Calculated properties

When atomic H adsorbed on Ir(111), with a quarter layer of O in fcc hollows (2×2) (areal density of adsorbates: 0.98 nm⁻²) is calculated with vdW-DF2 (remark: not checked against measurements), the E_slab+ads − E_slab − E_ads,free is -2.73 eV and the adsorption energy E_ads, with ½ E(H2) as the adsorbate reference is -0.28 eV.